DFT results

W4BeB4(001) slab [C2/m] by r2SCAN meta-GGA → surface energy σ 2.86 J/m²
InAlS3 [P6_1] by HSE06 hybrid DFT → calculated Eg (direct) 3.56 eV, calculated fundamental gap including spin–orbit effects 3.47 eV, density 3.29 g cm⁻³, energy above the lowest-energy combination of other phases -16 meV atom⁻¹
Pt6InGa5 [Pmmn] by r2SCAN meta-GGA → formation energy -0.70 eV per atom
MnGa14SiAs16 [Cm] by r2SCAN meta-GGA → formation energy -0.41 eV per atom
Sr3Al10Si2 [C2/m] by r2SCAN meta-GGA → net spin moment 0.00 μB/atom
LuZrBi2 [P-3m1] by r2SCAN+rVV10 → net spin moment 0.00 μB/atom
In7Te8Cl5 [P321] by r2SCAN+rVV10 → density 4.26 g cm⁻³, energy above the lowest-energy combination of other phases 132 meV atom⁻¹, cohesive energy 2.89 eV per atom
Lu16Zr15O52(BO3)F [Pm] by r2SCAN meta-GGA → formation energy -3.65 eV per atom
AcAl2N3 [Cmc2_1] by r2SCAN meta-GGA → modulus of rigidity 77 GPa, Young's modulus 197 GPa
Sc4Pt12Be [Im-3m] by r2SCAN meta-GGA → formation energy -1.09 eV per atom
ordered Cd0.5Zn0.5P2 [C222_1] by HSE06 hybrid DFT → calculated energy gap 1.91 eV
Re3CoB3 [Cmcm] by r2SCAN meta-GGA → density 15.64 g cm⁻³, energy above the lowest-energy combination of other phases 129 meV atom⁻¹, cohesive energy 6.66 eV per atom, DOS(EF) 0.56 per eV per atom
Cs2NdTbTe4 [P2/m] by r2SCAN meta-GGA → modulus of rigidity 17 GPa, Young's modulus 42 GPa
Sc6Ni15Si7 [R-3m] by r2SCAN meta-GGA (remark: the magnetic order is undecided) → maximum local magnetic moment 0.04 μB, volume magnetization μ0M 0.02 T, modulus of the electron spin polarization P(EF) 2 %, min(E_non-FM) − EFM 3 meV per magnetic atom
Ba2AgIn3 [Cm] by r2SCAN meta-GGA → density 6.34 g cm⁻³, energy above the lowest-energy combination of other phases 32 meV atom⁻¹, cohesive energy 2.89 eV per atom, DOS(EF) 0.62 per eV per atom
Si2O3Cl2 [R-3], temperature: 300, carriers: electrons, doping: 19 by strained cells' stresses (r2SCAN+rVV10) → longitudinal elastic stiffness given to AMSET 29 GPa
Zr2W2C3 [C2/m] by PBE0 → average volume per atom 13.0 Å3/atom
Li2AlF5 [Cmcm] by r2SCAN meta-GGA → net spin moment 0.00 μB/atom
YHf2B6(11-21) slab [P6/mmm] by r2SCAN meta-GGA → electron work function 3.78 eV
β-As2Te3 [R-3m] by r2SCAN+rVV10 → energy barrier for interlayer sliding 2.46 meV/Å^2
Zn2AuAlTe4(102) slab [I-42m] by r2SCAN meta-GGA → surface energy σ 0.27 J/m²
Sc3ON2(130) slab [Immm] by r2SCAN meta-GGA → surface energy σ 1.41 J/m²
NaBeAlTe3 [Cc] by r2SCAN+rVV10 → average volume per atom 29.5 Å3/atom
VSbO5 [P4_12_12] by r2SCAN meta-GGA → net spin moment 0.00 μB/atom